We ran r2SCAN+rVV10 on orthorhombic K$_{2}$LiTaSe$_{2}$S$_{2}$ (Fmm2) and found that its hydrostatic piezoelectric coefficient is 2.7 pC/N, its least principal strain coefficient in a field along the polar axis is -12.2 pC/N, its largest piezoelectric shear coefficient is 37.5 pC/N and its largest coupling of a shear thickness vibration is 14.5 %. When tetragonal rubidium niobate (P4mm) is calculated with DFT-r2SCAN, the hydrostatic piezoelectric coefficient is 21.2 pC/N, the least principal strain coefficient in a field along the polar axis is -6.2 pC/N, the largest piezoelectric shear coefficient is 39.4 pC/N and the largest coupling of a shear thickness vibration is 12.7 %.